Calculated properties

At the r2SCAN+U level, Sr₃Bi₂Fe₂O₉ (Imm2, no. 44) shows a formation energy of -2.15 eV per atom.

According to r²SCAN, Sr7Fe2Se10 (C2/m) has a formation energy of -1.79 eV per atom.

At the GGA-PBE level, KMn₂F₆ (Fd-3m, no. 227) shows a formation energy of -2.52 eV per atom.

According to r²SCAN, AcBr₃ (P6₃/m, no. 176) has a formation energy of -2.40 eV per atom.